| Formula | Space group | System | lab value | Theory | Remark | low-frequency dielectric constant |
|---|---|---|---|---|---|---|
| K6OTe2 | #225 | - | - | r2SCAN+D3(BJ)-ATM | - | 8.1 |
| Li2Ba2PAs | #187 | - | - | PBEsol | doubtful | 30.5 |
| LiLuC2O6 | R-3 | +1.6% uniaxial strain along [0001] | - | PBEsol | - | 12.2 |
| Cs2AgAlCl6 | Fm-3m | - | - | r2SCAN+D3(BJ) | - | 7.8 |
| Sr2LaTaO6 | #148 | - | Sr(La0.5Ta0.5)O3 (alloy, P21/c): static permittivity 27.1 (ceramic, at 8.4 GHz) | PBEsol | - | 42.3 |
| MgZnSiS4 | #74 | - | - | PBEsol | doubtful | 18.7 |
| B2PAs | #115 | - | - | r2SCAN+D3(BJ)-ATM | - | 9.1 |
| MgHgS2 | #26 | - | - | PBEsol | doubtful | 11.3 |
| Ag3VS2Te2 | Cmm2 | - | - | PBEsol | doubtful | 8.9 |
| InSbO3 | #160 | - | - | PBEsol | - | 9.9 |
| BeCdZn2Te4 | #160 | - | - | PBEsol | doubtful | 11.0 |
| Y6WO12 | #148 | (11-20)-plane biaxial strain: +3%, cell clamped out of plane | - | r²SCAN | - | 32.3 |